Simulation summary

PBEsol predicts that K2NaLiS2 in P-4m2 has a shear modulus (Hill average) of 15.18 GPa, a Young's modulus (Hill average) of 38.64 GPa, an elastic constant C11 of 51.42 GPa, an elastic constant C12 of 12.58 GPa and an elastic constant C13 of 20.87 GPa. HSE06 predicts that Sr₂AgAuO₄ in C2/m has a calculated band gap of 1.86 eV.